Computed values

Formula; System; Functional; Remark; Molecular adsorption energy (negative if bound) [eV]
methylated amorphous SiO2 with 2.8 Si-CH3/nm² and 1.4 OH/nm² (model of SiOCH); 1-octanethiol adsorbed, supercell area of 2.90 nm²; HSE06-D3(BJ)//r²SCAN+rVV10; "not checked against measurements; one patch of a glass that a learned potential made; the slab may have a lower form"; -1.01
non-crystalline Si3N4 with 4.3 surface NH2 and 4.3 surface NH per square nanometer; "MoOF4 adsorbed on a full inhibitor layer of acetic acid (bound by AcOH + NH2* → C2H3O2* + NH3; 4.3 per nm²), less one molecule per cell,, supercell area of 1.16 nm²"; rev-vdW-DF2//r²SCAN+rVV10; "not checked against measurements; one patch of a glass that a learned potential made; the slab has a lower form"; -1.05